Simulation summary

At the transition-state theory on ωB97M-V//r²SCAN+rVV10 level, the reaction [C4H10O3P]H* + Ru(EtCp)2 → [C4H10O3P]Ru(EtCp)* + EtCpH (Ru(EtCp)2 = bis(ethylcyclopentadienyl)ruthenium) at a full inhibitor layer of butylphosphonic acid (bound by BuPO3H2 + OH* → PC4H10O3* + H2O; 4.5 per nm²), less one molecule per cell, on hydroxylated m-ZrO2(-111), bridging OH coverage 4.5 nm⁻² (1.33 nm² slab cell, gas phase at 10 Pa) (remark: not checked against measurements; from a constrained structure, not a true saddle; the reference layer relaxed to a lower form; with estimated vibrations) shows a log10 of the net rate per site in s⁻¹ at 150 °C, ignoring competing reactions of -28.8, a log10 of the net rate per site in s⁻¹ at 250 °C, ignoring competing reactions of -23.7 and a log10 of the net rate per site in s⁻¹ at 350 °C, ignoring competing reactions of -20.2.

At the transition-state theory on r²SCAN+rVV10 level, the reaction HfCp(NMe2)3 → Hf(C5H5)(NMe2)2* + NMe2* (HfCp(NMe2)3 = (cyclopentadienyl)tris(dimethylamido)hafnium) on a-HfO2 with an OH site density of 6.7 sites/nm² (1.19 nm² slab cell, gas phase at 10 Pa) (remark: this method missed its lab check on sticking probabilities; a higher saddle may lie on the way; includes a rearrangement of the surface; no saddle was found; one patch of a glass that a learned potential made; the path is probably at a poor site; the product can fall back, so it assumes a further step that takes 1 s; with estimated vibrations) shows a log10 of the net rate per site in s⁻¹ at 150 °C, ignoring competing reactions of -3.7, a log10 of the net rate per site in s⁻¹ at 250 °C, ignoring competing reactions of -6.6, a log10 of the net rate per site in s⁻¹ at 350 °C, ignoring competing reactions of -8.8 and a log10 of the net rate per site in s⁻¹ at 450 °C, ignoring competing reactions of -10.4.

At the transition-state theory on r²SCAN+rVV10 level, the reaction Ru(EtCp)2 → C14H17Ru* + H* (by C-H scission; Ru(EtCp)2 = bis(ethylcyclopentadienyl)ruthenium) at a full inhibitor layer of 1,3-dimethylimidazol-2-ylidene (bound by IMe → C5H7N2* + ½ H2; 3.8 per nm²) on bare Ru(0001) (1.57 nm² cell, gas at 10 Pa) (remark: not checked against measurements; a higher saddle may lie on the way; assumes that the H is carried off; with estimated vibrations) shows a log10 of the net rate per site in s⁻¹ at 150 °C, ignoring competing reactions of -24.4, a log10 of the net rate per site in s⁻¹ at 250 °C, ignoring competing reactions of -20.1 and a log10 of the net rate per site in s⁻¹ at 350 °C, ignoring competing reactions of -17.1.

At the transition-state theory on rev-vdW-DF2//r²SCAN+rVV10 level, the reaction [C5H13O2Si]* + Ru(dmbd)(CO)3 → [C5H13O2Si]Ru(dmbd)(CO)2* + CO (Ru(dmbd)(CO)3 = tricarbonyl(2,3-dimethylbutadiene)ruthenium) at a full inhibitor layer of trimethoxy(propyl)silane (bound by Si(nPr)(OMe)3 + H* → SiC5H13O2* + CH4O; 2.8 per nm²), less one molecule per cell, on a-SiO2 with an OH site density of 4.1 sites/nm² (1.45 nm² slab cell, gas phase at 10 Pa) (remark: not checked against measurements; an unconfirmed saddle; one patch of a glass that a learned potential made; the slab has a lower form; with estimated vibrations) shows a log10 of the net rate per site in s⁻¹ at 150 °C, ignoring competing reactions of -19.0, a log10 of the net rate per site in s⁻¹ at 250 °C, ignoring competing reactions of -16.1 and a log10 of the net rate per site in s⁻¹ at 350 °C, ignoring competing reactions of -14.0.